Relaxed structures from a DFT study of the etch step (*O)3SiF + H2O(g) → (*O)2SiF(OH) + *OH (H2O breaking the Si-O back bond) on α-cristobalite SiO2(101) with 4.9 NH2 per nm²

They can include metastable forms, forms that only their symmetry keeps from distorting, and reference structures, such as a clean host or a free molecule. Many lattices were held, and may come from another functional. Learned potentials proposed many of the starting structures, and made any amorphous part.

A slab (1 F, 24 H, 7 N, 57 O and 32 Si atoms), relaxed in r2SCAN+rVV10 with the first 40 atoms held:
121
Lattice="12.8567 0 0 -2.0524 12.6918 0 0 0 25" pbc="T T F"
H 7.08 2.814 6
H 3.353 5.987 6
H -0.375 9.16 6
H 8.755 12.333 6
H 1.73 0.184 6.474
H 10.859 3.357 6.474
H 7.132 6.53 6.474
H 3.405 9.703 6.474
O 5.86 1.102 7.332
O 2.133 4.275 7.332
O 11.262 7.448 7.332
O 7.535 10.621 7.332
Si 6.589 2.542 7.355
Si 2.862 5.715 7.355
Si -0.866 8.888 7.355
Si 8.264 12.061 7.355
Si 2.254 0.295 7.843
O 9.267 0.518 7.774
Si 11.383 3.467 7.843
O 5.539 3.691 7.774
Si 7.656 6.64 7.843
O 1.812 6.864 7.774
Si 3.929 9.813 7.843
O 10.941 10.037 7.774
O 0 2.816 7.898
O 9.129 5.989 7.898
O 5.402 9.162 7.898
O 1.675 12.335 7.898
Si 5.232 0.017 8.345
O 2.383 1.84 8.29
Si 1.505 3.19 8.345
O 11.512 5.013 8.29
Si 10.634 6.363 8.345
O 7.785 8.186 8.29
Si 6.907 9.536 8.345
O 4.058 11.358 8.29
O 7.806 2.577 8.414
O 4.078 5.75 8.414
O 0.351 8.923 8.414
O 9.481 12.096 8.414
Si 1.651 8.068 8.848
Si 9.101 1.717 8.857
O 10.408 2.67 8.866
Si 5.378 4.893 8.851
O 6.682 5.845 8.867
O 2.956 9.019 8.868
Si 10.782 11.24 8.854
O -0.77 12.194 8.867
O 5.261 0.691 9.806
O 1.516 3.817 9.83
O 10.662 6.995 9.826
O 6.933 10.168 9.825
O 5.171 4.32 10.349
O 8.882 1.155 10.359
O 1.441 7.517 10.354
O 10.62 10.678 10.363
Si 4.604 0.545 11.258
O 0.019 2.24 11.331
Si 0.853 3.628 11.284
Si 10.032 6.815 11.296
O 5.711 8.357 11.306
Si 6.328 9.863 11.284
O 9.197 5.428 11.355
O 1.925 11.754 11.393
O 3.447 1.656 11.486
O -0.127 4.874 11.582
O 9.049 8.056 11.602
O 5.148 10.925 11.577
Si 9.401 1.377 11.873
Si 5.695 4.432 11.875
Si 2.01 7.691 11.856
Si -1.716 10.912 11.88
O 7.178 3.806 12.016
O 3.487 7.055 11.97
O 10.844 0.682 12.072
O -0.217 10.335 12.082
O 9.58 2.946 12.237
O 2.122 9.248 12.301
O -1.659 12.475 12.281
O 5.739 0.881 12.354
Si 12.369 1.138 12.408
O 2.024 3.633 12.403
Si 8.69 4.292 12.393
O 5.794 5.957 12.396
O 11.228 6.836 12.386
Si 5.026 7.375 12.389
O 7.508 9.996 12.388
Si 1.335 10.655 12.419
H 4.891 11.009 12.513
Si 3.323 2.715 12.723
O 4.656 3.631 12.823
Si -0.315 5.966 12.772
Si 8.835 9.151 12.785
O 8.357 0.694 12.912
O 1.001 6.917 12.864
O 10.141 10.115 12.877
Si 6.856 0.583 13.458
N 5.228 8.057 13.948
N -0.236 1.799 13.963
N 8.903 4.918 13.965
N 1.677 11.299 13.986
H -0.382 2.801 14.077
H 8.732 5.913 14.1
H 4.977 9.028 14.092
O 4.521 11.795 14.089
H 1.372 12.268 14.119
N 3.118 1.872 14.198
H 3.55 11.585 14.15
N -0.563 5.189 14.269
N 8.601 8.372 14.285
H 2.143 1.784 14.48
H 11.318 5.081 14.532
F 6.69 1.67 14.607
H 7.628 8.269 14.555
H 8.518 4.391 14.737
H 4.9 7.508 14.733
H 12.223 1.305 14.751
H 1.368 10.748 14.779
H 3.694 2.164 14.976
H 0.004 5.456 15.059
H 9.171 8.648 15.071

A slab (1 F, 24 H, 7 N, 57 O and 32 Si atoms), relaxed in r2SCAN+rVV10 with the first 40 atoms held:
121
Lattice="12.8567 0 0 -2.0524 12.6918 0 0 0 25" pbc="T T F"
H 7.08 2.814 6
H 3.353 5.987 6
H -0.375 9.16 6
H 8.755 12.333 6
H 1.73 0.184 6.474
H 10.859 3.357 6.474
H 7.132 6.53 6.474
H 3.405 9.703 6.474
O 5.86 1.102 7.332
O 2.133 4.275 7.332
O 11.262 7.448 7.332
O 7.535 10.621 7.332
Si 6.589 2.542 7.355
Si 2.862 5.715 7.355
Si -0.866 8.888 7.355
Si 8.264 12.061 7.355
Si 2.254 0.295 7.843
O 9.267 0.518 7.774
Si 11.383 3.467 7.843
O 5.539 3.691 7.774
Si 7.656 6.64 7.843
O 1.812 6.864 7.774
Si 3.929 9.813 7.843
O 10.941 10.037 7.774
O 0 2.816 7.898
O 9.129 5.989 7.898
O 5.402 9.162 7.898
O 1.675 12.335 7.898
Si 5.232 0.017 8.345
O 2.383 1.84 8.29
Si 1.505 3.19 8.345
O 11.512 5.013 8.29
Si 10.634 6.363 8.345
O 7.785 8.186 8.29
Si 6.907 9.536 8.345
O 4.058 11.358 8.29
O 7.806 2.577 8.414
O 4.078 5.75 8.414
O 0.351 8.923 8.414
O 9.481 12.096 8.414
Si 9.101 1.717 8.857
O 10.407 2.67 8.865
Si 5.377 4.893 8.852
O 6.682 5.845 8.866
Si 1.648 8.065 8.851
O 2.955 9.026 8.877
Si 10.782 11.24 8.852
O -0.769 12.193 8.866
O 5.278 0.663 9.82
O 1.526 3.819 9.829
O 10.656 6.995 9.827
O 6.931 10.163 9.826
O 8.881 1.142 10.35
O 5.16 4.325 10.348
O 1.437 7.504 10.351
O 10.613 10.673 10.356
H 4.289 10.722 11.213
Si 4.643 0.5 11.286
O 0.061 2.211 11.317
Si 0.88 3.606 11.288
Si 10.037 6.794 11.3
O 5.687 8.338 11.263
Si 6.318 9.837 11.282
O 9.233 5.389 11.353
O 1.991 11.685 11.377
O 3.481 1.596 11.531
O -0.112 4.839 11.605
O 9.037 8.02 11.62
O 5.128 10.881 11.662
Si 9.42 1.33 11.864
Si 5.706 4.426 11.869
Si 2.009 7.661 11.855
Si -1.708 10.89 11.869
O 10.88 0.659 12.011
O 7.191 3.805 11.967
O 3.485 7.02 11.953
O -0.206 10.306 12.035
O 9.573 2.897 12.253
O 2.134 9.219 12.293
O -1.633 12.448 12.287
O 5.787 0.768 12.378
Si 12.393 1.113 12.391
O 2.058 3.602 12.398
Si 8.7 4.257 12.386
O 5.796 5.95 12.402
O 11.241 6.819 12.381
Si 5.019 7.364 12.375
O 7.496 9.985 12.374
Si 1.338 10.623 12.418
Si 3.353 2.688 12.743
O 4.687 3.602 12.817
Si -0.313 5.942 12.783
Si 8.826 9.14 12.783
O 8.414 0.579 12.883
O 1.006 6.892 12.868
O 10.142 10.094 12.859
Si 6.926 0.555 13.493
N -0.243 1.778 13.947
N 5.211 8.112 13.899
N 8.894 4.881 13.96
H 5.024 9.107 13.967
N 1.639 11.268 13.98
H -0.408 2.777 14.062
H 8.697 5.87 14.1
H 1.371 12.246 14.117
N 3.146 1.88 14.233
N -0.569 5.181 14.284
N 8.586 8.391 14.294
H 3.656 11.606 14.288
F 6.85 1.836 14.445
O 4.569 11.943 14.394
H 2.179 1.8 14.535
H 11.312 5.077 14.551
H 7.615 8.302 14.576
H 12.22 1.276 14.732
H 8.507 4.339 14.722
H 4.842 7.639 14.713
H 1.329 10.724 14.775
H 3.751 2.147 14.997
H 0.007 5.433 15.072
H 9.171 8.659 15.071

A slab (1 F, 24 H, 7 N, 57 O and 32 Si atoms), relaxed in r2SCAN+rVV10 with the first 40 atoms held:
121
Lattice="12.8567 0 0 -2.0524 12.6918 0 0 0 25" pbc="T T F"
H 7.08 2.814 6
H 3.353 5.987 6
H -0.375 9.16 6
H 8.755 12.333 6
H 1.73 0.184 6.474
H 10.859 3.357 6.474
H 7.132 6.53 6.474
H 3.405 9.703 6.474
O 5.86 1.102 7.332
O 2.133 4.275 7.332
O 11.262 7.448 7.332
O 7.535 10.621 7.332
Si 6.589 2.542 7.355
Si 2.862 5.715 7.355
Si -0.866 8.888 7.355
Si 8.264 12.061 7.355
Si 2.254 0.294 7.843
O 9.266 0.518 7.774
Si 11.383 3.467 7.843
O 5.539 3.691 7.774
Si 7.656 6.64 7.843
O 1.812 6.864 7.774
Si 3.929 9.813 7.843
O 10.942 10.037 7.774
O 0 2.816 7.898
O 9.129 5.989 7.898
O 5.402 9.162 7.898
O 1.675 12.335 7.898
Si 5.232 0.017 8.345
O 2.383 1.84 8.29
Si 1.505 3.19 8.345
O 11.512 5.013 8.29
Si 10.634 6.363 8.345
O 7.785 8.186 8.29
Si 6.907 9.536 8.345
O 4.058 11.358 8.29
O 7.806 2.577 8.414
O 4.078 5.75 8.414
O 0.351 8.923 8.414
O 9.48 12.096 8.414
Si 9.102 1.718 8.856
O 10.407 2.672 8.866
Si 5.376 4.892 8.853
O 6.676 5.853 8.867
Si 1.648 8.065 8.851
O 2.954 9.027 8.876
Si 10.779 11.239 8.853
O -0.775 12.194 8.866
O 5.254 0.607 9.847
O 1.561 3.795 9.842
O 10.695 6.98 9.836
O 6.944 10.126 9.854
O 1.443 7.484 10.342
O 10.567 10.666 10.347
O 8.879 1.151 10.351
O 5.17 4.326 10.351
O 0.201 2.14 11.348
Si 1.465 3.151 11.319
O 9.313 5.326 11.312
Si 10.589 6.323 11.306
Si 6.884 9.483 11.333
H 4.173 10.727 11.348
O 1.656 11.717 11.297
Si 3.008 12.623 11.3
O 5.521 8.599 11.426
O 8.162 8.537 11.623
O 2.807 2.321 11.667
O 11.924 5.485 11.654
O 4.251 11.631 11.68
Si 9.476 1.311 11.846
Si 1.998 7.675 11.85
O 10.957 0.672 11.914
Si 5.75 4.49 11.854
Si 11.092 10.806 11.873
O 7.233 3.873 11.953
O 3.482 7.054 11.975
O -0.306 10.131 12.023
O 9.582 2.855 12.301
O 5.833 6.045 12.302
O 2.106 9.239 12.252
O -1.627 12.345 12.341
O 5.026 1.113 12.393
Si 12.462 1.051 12.394
Si 8.753 4.242 12.38
O 1.31 4.346 12.394
Si 4.993 7.423 12.426
O 10.429 7.493 12.403
Si 1.205 10.59 12.386
O 6.885 10.651 12.43
Si 3.956 2.272 12.807
Si 0.209 5.471 12.802
Si 9.296 8.591 12.791
O 10.044 10.031 12.834
O 8.513 0.527 12.889
O 4.772 3.679 12.862
O 1.002 6.893 12.86
Si 6.452 11.739 13.531
H 4.274 11.485 13.848
N 8.996 4.899 13.935
N 1.527 11.246 13.916
N -0.201 1.714 13.951
N 5.229 8.02 14.006
H 12.418 2.695 14.087
H 8.749 5.874 14.101
H 1.292 12.216 14.11
H 4.97 8.981 14.21
N 3.205 1.867 14.275
H 2.193 1.95 14.33
N -0.538 5.054 14.268
H 11.305 5.133 14.312
H 7.535 8.217 14.288
N 8.553 8.185 14.265
O 5.099 11.359 14.336
H 12.341 1.165 14.74
H 8.75 4.332 14.736
H 1.441 10.675 14.744
F 7.575 11.691 14.654
H 5.017 7.423 14.793
H 8.931 8.561 15.123
H 3.643 2.071 15.161
H -0.11 5.284 15.152
